Q: What does G0W0 with spin-orbit coupling give for Zn4Be3H4Te5 in P1?
A: The calculated band gap is 3.0 eV.

Q: What does HSE give for Se8S in C2?
A: The calculated band gap is 1.7 eV.